LDA predicts that a Br atom occupying a S lattice site (Br_S) (next to 3 Ba and 3 Y) in trigonal BaY₂S₃ (P3̄m1) (16.7% Br substitution) has a N(E) within ~0.4 eV of EF of 0.460 states/eV per atom.
M06-SX predicts that trigonal In₂Al₆AsSb₇ (P3m1) has a calculated largest energy gap near the Fermi level of 0.685 eV and a calculated energy gap between occupied and unoccupied states of 0.685 eV.
LDA gives hexagonal CuSe₂(101̄0) surface (P6₃/mmc) (9.8 Å thick layer) (remark: doubtful: it includes the strain energy of another functional's geometry) a surface formation energy of 0.36 J/m^2.
PBEsol gives P substituting for Se in a sheet of MoSSe (1 in 12) a calculated largest energy gap near the Fermi level of 1.347 eV and a calculated energy gap between occupied and unoccupied states of 0.133 eV.
PBEsol predicts that wurtzite MgTe has a lattice parameter along the a axis of 4.563 angstrom and a c-axis lattice parameter of 7.414 angstrom. Experiment gives it a = 4.529 Å (wurtzite).
r2SCAN+D3(BJ) gives orthorhombic Cu₄In₄Se₇S (Imm2) (remark: doubtful: it includes the strain energy of another functional's geometry) an E_form of -0.55 eV/atom.
r2SCAN+D3(BJ)-ATM gives a Hg atom occupying an Al lattice site (Hg_Al) in hexagonal Nb₄AlC₂P (P6̄m2) (1 out of 4) a N(E) within ~0.4 eV of EF of 0.373 states/eV per atom.
PBEsol gives orthorhombic CsRb₄Br₅ (Immm) an elastic Debye temperature θD of 131.7 K.
r²SCAN gives hexagonal Zr₅CoSb₃ (P6₃/mcm) a N(E) within ~0.4 eV of EF of 0.656 states/eV per atom.
PBEsol predicts that tetragonal Ca₂PdIn(110) surface (P4/mmm) (7.4 Å thick layer) has a N(E) within ~0.2 eV of EF of 0.767 states/eV per atom.
r²SCAN predicts that neutral La on the In site (La_In) in trigonal La₃Rh₂AgIn₃ (P31m) (27-atom host supercell, chemical potentials taken from the elemental phases) has an E_f of 0.58 eV.
HSE06 predicts that a Sb atom occupying an As lattice site (Sb_As) in orthorhombic Sr₅BiAs₂ (Fmmm) (1 out of 8) has a substitutional energy of 0.44 eV.
PBEsol gives a neutral vacancy on the Se sublattice (v_Se) (next to 1 Cr, 2 Ti and 1 V) in triclinic CrTiVSe₄ (P1) (cell size N_atoms = 35) (remark: doubtful: it relaxed to a cell whose proportions differ from the given one's by over 8%) a N(E) within ~0.4 eV of EF of 0.667 states/eV per atom, a DOS spin polarization near EF of 4.53 %, a total spin moment ms of the cell of 17.94 μ_B and a largest single-site spin moment (m_max) of 2.800 μ_B.
rev-vdW-DF2 predicts that ZrPtS3Te (P3m1) has an elastic tensor component C33 of 35.48 GPa, an elastic tensor component C44 of 13.81 GPa and a νH of 0.237.
GAM gives a S atom occupying a N lattice site (S_N) (next to 3 Sc and 3 Ti) in triclinic Sc₂Ti₂N₃ (P1̄) (1 out of 15) (remark: doubtful: it includes the strain energy of another functional's geometry) a substitutional energy of 1.43 eV.
r²SCAN predicts that orthorhombic La₅Ga₂ (Ibam) has a N(E) within ~0.4 eV of EF of 1.082 states/eV per atom.
MS0 gives rhombohedral SrAgCu₂(112̄0) surface (R3m) (8.6 Å thick layer) (remark: doubtful: it includes the strain energy of another functional's geometry) a surface formation energy of 0.88 J/m^2.
TM gives a neutral vacancy on the La sublattice (V_La) in rhombohedral CsLaTe₂ (R3̄m) (28-atom host supercell, chemical potentials taken from the elemental phases) (remark: doubtful: it includes the strain energy of another functional's geometry) an E_f of 7.61 eV.
LDA gives tetragonal CoPt₄Ni₂Cu (P4mm) (remark: doubtful: it includes the strain energy of another functional's geometry) an E_form of -0.08 eV/atom.
r2SCAN+rVV10 gives fluorite-type PtSn₂(311) surface (7.8 Å thick layer) a N(E) within ~0.2 eV of EF of 0.371 states/eV per atom.
r2SCAN+SOC predicts that a Hf atom occupying a Ti lattice site (Hf_Ti) (site 1 of 3) in rhombohedral Ti₅Ta₃C₄ (R3m) (1 out of 20) has a substitutional energy of 0.18 eV.
r²SCAN gives an Ir atom occupying a Co lattice site (Ir_Co) in orthorhombic Ca₂CoCuN₂ (Pmmm) (1 out of 4) a substitutional energy of 0.06 eV.
HISS predicts that monoclinic Ag₂CdGeSe₃Te(010) surface (Cm) (8.4 Å thick layer) has an electron affinity of 4.29 eV.
LDA predicts that cubic CuZnAs(110) surface (F4̄3m) (4.1 Å thick layer) has an ionization potential (IP) of 3.88 eV.
HSE06 gives tetragonal HfTaSi(100) surface (P4/nmm) (11.3 Å thick layer) a calculated bandgap energy of 0.00 eV.
HSE06 gives cubic MgAg₂Zn(110) surface (Fm3̄m) (9.0 Å thick layer) a work function φ of 4.29 eV.
PBEsol gives a Ga atom occupying a Ge lattice site (Ga_Ge) in trigonal CaScCu₂Ge₂ (P3̄m1) (12.5% Ga substitution) a N(E) within ~0.4 eV of EF of 0.360 states/eV per atom.
PET-MAD-S 1.6 (machine-learned potential) predicts that an Ag atom occupying a Zn lattice site (Ag_Zn) (next to 3 In and 6 Sc) in trigonal ScZnIn (P31m) (1 out of 9) has a substitutional energy of 0.09 eV.
r²SCAN predicts that a Sb atom occupying a Cu lattice site (Sb_Cu) in anti-ReO3 Cu₃N (1 out of 24) (remark: doubtful) has a substitutional energy of 1.59 eV.
HSE06 gives a Ga atom occupying an In lattice site (Ga_In) in tetragonal BaCu₂InS₄ (I4̄2m) (1 out of 4) a N(E) within ~0.4 eV of EF of 0.286 states/eV per atom.
PET-OMAD-S (machine-learned potential) predicts that Ti2V4MoWSi4 (Cm) has an E_form of -0.29 eV/atom.
v2-sregTM gives a Zn atom occupying a Ni lattice site (Zn_Ni) in cubic ScNi₄Au (F4̄3m) (25% Zn substitution) a N(E) within ~0.4 eV of EF of 0.603 states/eV per atom.